Simulation summary

| Formula | Case | Method | Remark | Result |
|---|---|---|---|---|
| the reaction CCHCHCHC* → CHCHCHC* + C* on Rh(100) | - | RPBE//rev-vdW-DF2 | - | forward barrier E$_{a}$,fwd, referenced to the adsorbed reactant 1.15 eV |
| Al(CH$_{3}$)$_{3}$* → Al(CH$_{3}$)$_{2}$* + CH$_{3}$* on the (111) face of Al$_{3}$Sc, Al/Sc-terminated, with 2.5 acac nm⁻² preadsorbed | 2.03 nm² cell, acac: acetylacetonate | r²SCAN+rVV10//rev-vdW-DF2 | the same calculation in rev-vdW-DF2 missed its lab check on clean surfaces' barriers; the layer rearranges into a higher form than its reference, and a lower one may exist | forward barrier E$_{a}$,fwd, referenced to the adsorbed reactant 0.59 eV; reverse barrier referenced to the products adsorbed separately 1.10 eV; transition-state energy referenced to the vapour-phase reactant -0.31 eV |
| reaction SiH3Cl* → SiH2Cl* + H* on Si-terminated PtSi(011) (axes b < a < c) precovered with 3.8 CH3 per nm² | slab area 1.58 × 10⁻¹⁴ cm² per cell | r²SCAN+rVV10//rev-vdW-DF2 | the same calculation in rev-vdW-DF2 missed its lab check on clean surfaces' barriers | forward barrier E$_{a}$,fwd, referenced to the adsorbed reactant 0.18 eV; reverse barrier referenced to the products adsorbed separately 1.75 eV |
| the reaction MoO2Br2* → MoO2Br* + Br* on Mo(321) precovered with 5.4 Al per nm² | 1.11 nm² cell | rev-vdW-DF2 | this method missed its lab check on clean surfaces' barriers; it may split as it lands | forward barrier E$_{a}$,fwd, referenced to the adsorbed reactant 0.43 eV |
| the reaction CCH2CCHCHCC* → CCHCHCC* + CH2C* on Ir(100) | - | optB88-vdW//rev-vdW-DF2 | the same calculation in rev-vdW-DF2 missed its lab check; the barrier may be too low, as DFT didn't follow the whole path | forward barrier E$_{a}$,fwd, referenced to the adsorbed reactant 1.11 eV |
| reaction Me-amd* → CH3NC(CH3)NCH2* + H* on Ru(10-15) precovered with 23.6 B per nm² | 1.35 nm² cell, Me-amd: N,N'-dimethylacetamidinate | rev-vdW-DF2 | this method missed its lab check on clean surfaces' barriers; the surface itself rearranges; the layer rearranges into a higher form than its reference, and a lower one may exist; the barrier may be far too high, as the path may not begin at the reactant's lowest pose; the search may have missed a lower arrangement of the layer; the barrier may be too low, as DFT didn't follow the whole path | forward barrier E$_{a}$,fwd, referenced to the adsorbed reactant 1.28 eV |
| SiH$_{4}$* → SiH$_{3}$* + H* on CsCl-type RuSi(110), Ru/Si termination, 6.2 CO per nm² precoverage | slab area 0.97 × 10⁻¹⁴ cm² per cell | RPBE//rev-vdW-DF2 | it may split as it lands | forward barrier E$_{a}$,fwd, referenced to the adsorbed reactant 0.66 eV |
| reaction Ni(CH2CHCH)* → Ni* + CH2CHCH* on Ni-terminated δ-Ni2Si(100) (axes b < a < c) precovered with 8.6 SiCl per nm² | slab area 1.05 × 10⁻¹⁴ cm² per cell | rev-vdW-DF2 | this method missed its lab check on clean surfaces' barriers; the layer rearranges into a higher form than its reference, and a lower one may exist; the layer has a lower arrangement that the search missed; the barrier may be far too high, as the path may not begin at the reactant's lowest pose; the saddle has no imaginary mode on a rigid slab | forward barrier E$_{a}$,fwd, referenced to the adsorbed reactant 2.28 eV |
| AlClI* → AlCl* + I* on the Al-terminated NiAl(100) surface | - | optB88-vdW//rev-vdW-DF2 | the same calculation in rev-vdW-DF2 missed its lab check; the saddle is mainly another motion than the bond's breaking | forward barrier E$_{a}$,fwd, referenced to the adsorbed reactant 0.02 eV |
| the reaction CH2NH* → CHNH* + H* on Al-terminated D023-ZrAl3(110) | - | r²SCAN+rVV10//rev-vdW-DF2 | the same calculation in rev-vdW-DF2 missed its lab check | forward barrier E$_{a}$,fwd, referenced to the adsorbed reactant 0.80 eV; transition-state energy referenced to the vapour-phase reactant -1.12 eV |
| the reaction Cu(P(CH3)3)(Cp)* → Cu(P(CH3)3)* + (Cp)* on Al-terminated θ-CuAl2(001) precovered with 2.7 CH3CH(CH2)CH3 per nm² | 1.83 nm² cell | r²SCAN+rVV10//rev-vdW-DF2 | the same calculation in rev-vdW-DF2 missed its lab check on clean surfaces' barriers; the surface itself rearranges; a bond is so stretched that an adsorbate may be little more than its pieces; the layer rearranges into a higher form than its reference, and a lower one may exist; the saddle has no imaginary mode on a rigid slab; the search may have missed a lower arrangement of the layer | forward barrier E$_{a}$,fwd, referenced to the adsorbed reactant 0.27 eV |
| surface reaction AlH(CH$_{3}$)$_{2}$(a) → AlH(CH$_{3}$)(a) + CH$_{3}$(a) on Al-terminated Al$_{3}$Ti(110) with Br preadsorbed at 8.6 atoms nm⁻² | slab area 1.4 × 10⁻¹⁴ cm² per cell | RPBE//rev-vdW-DF2 | the surface itself rearranges; the layer rearranges into a lower form than its reference; an adsorbed state may be short-lived; the layer has a lower arrangement that the search missed; the barrier may be far too high, as the path may not begin at the reactant's lowest pose; counts from the reactant's rearranged layer; may include a further rebuilding of the surface; only an estimate, as no saddle converged | forward barrier E$_{a}$,fwd, referenced to the adsorbed reactant 1.68 eV |
| surface reaction Si$_{3}$H$_{8}$(a) → SiH$_{3}$SiH$_{2}$(a) + SiH$_{3}$(a) on Si-terminated NbSi$_{2}$(10$\bar{1}$2) with Br preadsorbed at 6.5 atoms nm⁻² | slab area 1.53 × 10⁻¹⁴ cm² per cell | optB88-vdW//rev-vdW-DF2 | the same calculation in rev-vdW-DF2 missed its lab check on clean surfaces' barriers; the surface itself rearranges; an adsorbed state may be short-lived; the layer rearranges into a higher form than its reference, and a lower one may exist; only an estimate, as no saddle converged | forward barrier E$_{a}$,fwd, referenced to the adsorbed reactant 2.53 eV |
| reaction Ni(PF$_{3}$)$_{4}$* → Ni(PF$_{3}$)$_{3}$* + PF$_{3}$* on Ni/Si-terminated NiSi(111) precovered with 3.9 CH$_{3}$ per nm² | slab area 1.54 × 10⁻¹⁴ cm² per cell | r²SCAN+rVV10//rev-vdW-DF2 | the same calculation in rev-vdW-DF2 missed its lab check on clean surfaces' barriers; the barrier may be too high, as the path starts above the reactants' lowest state | forward barrier E$_{a}$,fwd, referenced to the adsorbed reactant 1.39 eV; transition-state energy referenced to the vapour-phase reactant 0.81 eV |
| the reaction CH2CCH2* → CH2CCH* + H* on Pt(111) | - | rev-vdW-DF2 | this method missed its lab check | forward barrier E$_{a}$,fwd, referenced to the adsorbed reactant 0.76 eV; transition-state energy referenced to the vapour-phase reactant -1.66 eV |
| reaction Si2Cl6* → 2 SiCl3* on Si-terminated CoSi2(111) precovered with 2.7 Me-amd per nm² | 1.49 nm² cell, Me-amd: N,N'-dimethylacetamidinate | r²SCAN+rVV10//rev-vdW-DF2 | the same calculation in rev-vdW-DF2 missed its lab check on clean surfaces' barriers; the layer has a lower arrangement that the search missed; the barrier may be too low, as DFT didn't follow the whole path | forward barrier E$_{a}$,fwd, referenced to the adsorbed reactant 1.24 eV; transition-state energy referenced to the vapour-phase reactant 0.61 eV |
| the reaction HCl* → Cl* + H* on Al/Rh-terminated RhAl(110) precovered with 7.9 P per nm² | 1.01 nm² cell | RPBE//rev-vdW-DF2 | the layer has a lower arrangement that the search missed; the surface itself rearranges; the search may have missed a lower arrangement of the layer | forward barrier E$_{a}$,fwd, referenced to the adsorbed reactant 0.08 eV; transition-state energy referenced to the vapour-phase reactant 0.14 eV |
| CH$_{2}$OH* → CHOH* + H*, Al/Cu-terminated η2-CuAl(001), axes b < c < a | - | RPBE//rev-vdW-DF2 | - | forward barrier E$_{a}$,fwd, referenced to the adsorbed reactant 1.67 eV |
| reaction SiO* → O* + Si* on Si-terminated Mo3Si(110) precovered with 11.8 O per nm² | slab area 1.35 × 10⁻¹⁴ cm² per cell | r²SCAN+rVV10//rev-vdW-DF2 | the same calculation in rev-vdW-DF2 missed its lab check on clean surfaces' barriers; the surface itself rearranges; the layer rearranges into a higher form than its reference, and a lower one may exist; the layer has a lower arrangement that the search missed; the barrier may be too high, as the path starts above the reactants' lowest state; the saddle has no imaginary mode on a rigid slab | forward barrier E$_{a}$,fwd, referenced to the adsorbed reactant 1.27 eV |
| decomposition of AlCl2F* to AlCl2* + F* on Al/Ir-terminated IrAl(110) preloaded with 11.7 F/nm² | slab cell with a surface area of 1.02 nm² | RPBE//rev-vdW-DF2 | the surface itself rearranges; an adsorbed state may be short-lived; the layer has a lower arrangement that the search missed; the layer rearranges into a higher form than its reference, and a lower one may exist; may include a further rebuilding of the surface; only an estimate, as no saddle converged | forward barrier E$_{a}$,fwd, referenced to the adsorbed reactant 1.30 eV |
| the reaction CH3OH* → CH2OH* + H* on Si-terminated HfSi(210) (axes b < c < a) | - | r²SCAN+rVV10//rev-vdW-DF2 | the same calculation in rev-vdW-DF2 missed its lab check | forward barrier E$_{a}$,fwd, referenced to the adsorbed reactant 1.47 eV; transition-state energy referenced to the vapour-phase reactant 0.19 eV |
| decomposition of surface-bound Ta(CH$_{2}$) to surface-bound Ta and CH$_{2}$ on N-terminated ε-TaN(10$\bar{1}$1) | - | RPBE//rev-vdW-DF2 | - | forward barrier E$_{a}$,fwd, referenced to the adsorbed reactant 0.80 eV |
| reaction Ti(CH3CH(CH3)O)2* → Ti(CH3CH(CH2)O)(CH3CH(CH3)O)* + H* on Si/Ti-terminated C54-TiSi2(131) (axes a < b < c) | - | optB88-vdW//rev-vdW-DF2 | the same calculation in rev-vdW-DF2 missed its lab check; the barrier may be too low, as DFT didn't follow the whole path | forward barrier E$_{a}$,fwd, referenced to the adsorbed reactant 0.90 eV |
| reaction CH4* → CH3* + H* on Si-terminated tetragonal MoSi2(112) precovered with 6.5 CH3 per nm² | slab area 1.24 × 10⁻¹⁴ cm² per cell | r²SCAN+rVV10//rev-vdW-DF2 | the same calculation in rev-vdW-DF2 missed its lab check on clean surfaces' barriers; the surface itself rearranges; the layer has a lower arrangement that the search missed; may include a further rebuilding of the surface | forward barrier E$_{a}$,fwd, referenced to the adsorbed reactant 2.12 eV |